1. isolated neutral Be–Tc atom pair, most stable electronic state found, plus sign indicates excess positive charge on the Tc side: scalar-relativistic r2SCAN dipole moment with the atoms 1.4 Å apart 1.91 D, dipole moment with the atoms 1.5 Å apart 1.71 D, dipole moment with the atoms 1.6 Å apart 1.50 D, dipole moment with the atoms 1.8 Å apart 1.17 D, dipole moment with the atoms 2 Å apart 0.93 D
2. isolated neutral Se–Bi atom pair, most stable electronic state found, plus sign indicates excess positive charge on the Bi side: scalar-relativistic r2SCAN dipole moment with the atoms 1.4 Å apart -0.68 D, dipole moment with the atoms 1.5 Å apart -0.53 D, dipole moment with the atoms 1.6 Å apart -0.31 D, dipole moment with the atoms 1.8 Å apart 0.32 D, dipole moment with the atoms 2 Å apart 1.07 D, dipole moment with the atoms 2.2 Å apart 1.82 D